Co at the Σ7 (321)[-111] symmetric tilt grain boundary in bcc W, one solute atom per 0.94 nm²
functional: RPBE
remark: the same calculation in r2SCAN missed its lab check
segregation energy from a substitutional site in bulk W (negative if bound) (most stable site): -1.12 eV